Computed values

Compound; Space group; System; Theory; Theoretical smallest direct gap [eV]
ordered Ge0.4Si0.6; #12; (001) surface plane, H-passivated thin film, t = 16.0 Å; HSE06@PBE; 1.649
SnOS; #198; (001) surface plane, 5.7 Å thin film; HSEsol; 1.415